First-principles data

Compound  Symmetry  Case  Functional  Remark  Substitution energy E_sub [eV]
monoclinic MnNa₂GeO₄  No. 7  Sb on the Mn site (SbMn), sublattice concentration 1/4  BEEF-vdW  doubtful: it includes the strain energy of another functional's geometry  3.18
wolframite-type magnesium tungstate  No. 13  Er on the W site (ErW), sublattice concentration 1/4  DFT-r2SCAN  doubtful: it includes the strain energy of another functional's geometry  3.80
rhombohedral IrFe₃Si₄  No. 146  Ge on the Si site (GeSi) (next to 6 Fe, 1 Ir and 6 Si), sublattice concentration 1/16  MACE-MPA-0 (machine-learned potential)  -  0.87
tetragonal CuPd₂Sc  No. 123  Cd on the Pd site (CdPd), sublattice concentration 1/16  DFT-r2SCAN  -  2.35
tetragonal Ti₃Sb  No. 139  Pb on the Sb site (PbSb), sublattice concentration 1/9  PET-OMat-S (machine-learned potential)  -  1.12
trigonal Al₉CuMoW  No. 149  Ga on the Al site (GaAl) (site 4 of 4), sublattice concentration 1/27  PET-MAD-S 1.6 (machine-learned potential)  -  0.18
trigonal Al₉CoMoNb  No. 149  Ga on the Al site (GaAl) (site 3 of 4), sublattice concentration 1/27  DFT-PBEsol  -  0.25
TiNi4Al5  P4/mmm  Ag substituting for Ni (site 2 of 2), 1 in 16  PET-OMat-S (machine-learned potential)  -  1.57
1T-hafnium disulfide  -  Re on the Hf site (ReHf), sublattice concentration 1/9  DFT-PBEsol  doubtful: it includes the strain energy of another functional's geometry  4.81
monoclinic Ga₃In₂PAs₄  No. 8  Sn on the In site (SnIn) (next to 3 As and 1 P), sublattice concentration 1/6  rSCAN  doubtful: it includes the strain energy of another functional's geometry  1.34
orthorhombic Sn₄Zn₃AgCa₂  No. 21  Pb on the Sn site (PbSn) (site 2 of 3), sublattice concentration 1/12  optB86b-vdW  doubtful: it includes the strain energy of another functional's geometry  0.37
monoclinic BeAs₂  No. 15  P on the As site (PAs) (site 2 of 5), sublattice concentration 1/16  DFT-r2SCAN  -  -0.09
tetragonal Al₂CuAgS₄  No. 121  Co on the Al site (CoAl), sublattice concentration 1/8  MACE-MPA-0 (machine-learned potential)  -  2.19
ilmenite-type zinc metagermanate  No. 148  Se on the Ge site (SeGe), sublattice concentration 1/8  DFT-PBEsol  -  4.24
tetragonal NiPdGe  No. 129  Sb on the Pd site (SbPd), sublattice concentration 1/8  LAK  doubtful: it includes the strain energy of another functional's geometry  3.17
trigonal Al₂Co₂Si  No. 164  In on the Al site (InAl), sublattice concentration 1/12  DFT-HSE06  -  1.36
anti-ReO3 copper nitride  -  Na on the Cu site (NaCu), sublattice concentration 1/24  r²SCAN+D3(BJ)  -  -0.28
tetragonal europium hydride bromide (EuHBr)  No. 129  S on the Br site (SBr), sublattice concentration 1/8  SevenNet-l3i5 (machine-learned potential)  -  0.21
hexagonal SnTi₂  No. 194  Au on the Sn site (AuSn), sublattice concentration 1/12  DFT-HSE06  doubtful  0.60
tetragonal Ti₄HfN₄  No. 87  Bi on the Ti site (BiTi), sublattice concentration 1/16  DFT-HSE06  -  8.50
gamma′-trinickel aluminide  -  As on the Al site (AsAl), sublattice concentration 1/8  DFT-PBEsol  -  0.71
rhombohedral Sb₄Te₃  No. 166  Br on the Te site (BrTe) (3-fold site), sublattice concentration 1/12  DFT-r2SCAN  -  0.00
A15 trimolybdenum silicide  -  Re on the Si site (ReSi), sublattice concentration 1/8  r²SCAN+SOC  -  2.17
orthorhombic AlGa₃In₄N₈  No. 35  As on the N site (AsN) (next to 3 Ga and 1 In), sublattice concentration 1/16  DFT-PBEsol  -  2.08
tetragonal Hf₂Ge  No. 140  Mg on the Ge site (MgGe), sublattice concentration 1/8  DFT-r2SCAN  -  3.18
CaHfO3  Cmcm  La substituting for Ca (4-fold site), 1 in 8  r²SCAN+rVV10  -  1.06
AuCuSn2  P-1  As substituting for Sn (site 3 of 3), 1 in 12  DFT-HSE06  -  0.50
cubic Co₂₁Mn₂B₆  No. 225  Al on the B site (AlB), sublattice concentration 1/6  DFT-PBEsol  -  2.52
Cr3Si-type Nb₃Si  -  Ge on the Si site (GeSi), sublattice concentration 1/8  DFT (LDA)  doubtful: it includes the strain energy of another functional's geometry  0.29
SrMgGe  Pnma  Bi substituting for Ge, 1 in 8  DFT-PBEsol  -  -0.05
cubic BiSnCu  No. 216  Al on the Sn site (AlSn), sublattice concentration 1/8  DFT-HSE06  doubtful: it includes the strain energy of another functional's geometry  0.16
Sr2Au5Al5  Pmmm  Hg substituting for Al (next to 3 Al and 5 Au), 1 in 10  TPSS  doubtful: it includes the strain energy of another functional's geometry  0.56